Simulation summary

1. Mg at a Σ = 13 (510)[001] symmetric tilt GB in face-centred cubic Al, one impurity atom per 1.22 nm²: DFT (r2SCAN) (remark: not checked against measurements) surface binding energy of the solute relative to a substitutional site in bulk Al, negative for binding, for the site inherited from the cleaved boundary -0.31 eV